underdense amorphous InGaZnO4 of density 5.53 g/cm³, O atom (bonded to 2 In and 1 Zn; 3.09 Å from the defect) at an O vacancy (charge 0; the missing O was bonded to 3 In and 1 Zn; nearest metals In at 1.7 Å, Zn at 2.0 Å, In at 2.5 Å, In at 2.9 Å and In at 2.9 Å)
functional: HSE06 on r2SCAN geometries
remark: such values missed their lab check; a learned potential made the glass
oxygen-17 quadrupolar coupling C_Q: 6.03 MHz